Computed values

With PBE0-D3(BJ)//ωB97X-D3(BJ), we obtain for the gas-phase dissociative electron attachment e⁻ + BMe2(OPh) → BMe(OPh) + CH3⁻ (remark: not checked against measurements) a thermodynamic threshold (T = 0 K) of 4.39 eV.
Calculations on the gas-phase dissociative ionization e⁻ + AsMe2(NEt2) → AsMe(NEt2)⁺ + CH3 + 2 e⁻ with ωB97M-V//ωB97X-D3(BJ) (remark: not checked against measurements) yield a thermodynamic threshold (T = 0 K) of 8.79 eV.
With r²SCAN-D4//ωB97X-D3(BJ), we obtain for the gas-phase dissociative electron attachment e⁻ + SeCl(OtBu) → Se(OtBu) + Cl⁻ (remark: not checked against measurements) a thermodynamic threshold (T = 0 K) of -0.90 eV.
Calculations on the gas-phase dissociative ionization e⁻ + Y(OH)(OiPr)2 → Y(OiPr)2 + OH⁺ + 2 e⁻ with PBE0-D3(BJ)//ωB97X-D3(BJ) (remark: not checked against measurements) yield a thermodynamic threshold (T = 0 K) of 17.99 eV.